First-principles data

When the band of the rock of CH3 bonded to O (mixed with the bend of OH bonded to Si; 7 modes per cell) at the reacting site before the step O-H* + O-Hf(OMe)3* → (O)2Hf(OMe)2* + MeOH (earlier: Hf(OMe)4 monomer binds at O-H and loses OMe as MeOH) on a-SiO<sub>2</sub> with 4.1 surface OH sites per nm² (simulation cell of 1.5 nm²) is calculated with r²SCAN+rVV10 (remark: such values missed their lab check in r2SCAN+rVV10; one small patch, and a learned potential made the glass), the harmonic vibrational frequency (intensity-weighted average) is 1187 1/cm and the vibrational wavenumber in the harmonic approximation with hydrogen exchanged for deuterium is 905 1/cm.